First-principles data

| compound | symmetry | method | result |
|---|---|---|---|
| C4H8F2O6Pb2S2 | C2/c | r2SCAN+rVV10 | V$_{zz}$ at the F nucleus -1.20 ×10²¹ V/m²; asymmetry parameter of the electric field gradient at F 0.84 |
| Ba$_{2}$Mn$_{2}$TiSi$_{2}$O$_{9}$(PO$_{4}$) | P$\bar{1}$, #2 | r2SCAN+U | V$_{zz}$ at the Ti nucleus 6.03 ×10²¹ V/m²; asymmetry parameter of the electric field gradient at Ti 0.29; Ti NQCC (absolute value) 36.0 MHz; highest NQR transition frequency for Ti 7.65 MHz; V$_{zz}$ at the P nucleus -1.00 ×10²¹ V/m²; asymmetry parameter of the electric field gradient at P 0.37 |
| Ag$_{2}$SbTe$_{2}$Se | Cmc2$_{1}$, #36 | r2SCAN+rVV10 | V$_{zz}$ at the Te nucleus 25.8 ×10²¹ V/m²; asymmetry parameter of the electric field gradient at Te 0.08; V$_{zz}$ at the Se nucleus 23.5 ×10²¹ V/m²; asymmetry parameter of the electric field gradient at Se 0.52 |
| C$_{22}$H$_{18}$Br$_{2}$N$_{2}$O$_{8}$ | C2/m, #12 | r2SCAN+rVV10 | V$_{zz}$ at the N nucleus 2.79 ×10²¹ V/m²; asymmetry parameter of the electric field gradient at N 0.74; N NQCC (absolute value) 1.38 MHz; highest NQR transition frequency for N 1.29 MHz; V$_{zz}$ at the Br nucleus 74.4 ×10²¹ V/m²; asymmetry parameter of the electric field gradient at Br 0.06 |